{"compound": "Sc2CH2", "space_group": "P-3m1, #164", "system": "-0.5% biaxial strain in the (0001) plane", "method": "GGA-PBEsol", "density of states within about 0.2 eV of the Fermi level [states/eV per atom]": 0.143, "energy relative to the unstrained cell [meV/atom]": 0.475, "mean in-plane stress, positive in tension [GPa]": -1.494}
{"compound": "TiSnPtS6", "space_group": "R3, #146", "system": "-2.4% biaxial strain in the (0001) plane", "method": "rVV10", "remark": "without LO-TO splitting", "highest zone-center phonon [cm⁻¹]": 334}